{"compound": "gas-phase dissociative ionization e⁻ + BMe2(PH3) → BMe(PH3) + CH3⁺ + 2 e⁻", "method": "PBE0-D3(BJ)//ωB97X-D3(BJ)", "remark": "not checked against measurements; a ground state's spin is unsure", "thermochemical threshold energy at 0 K [eV]": 13.83}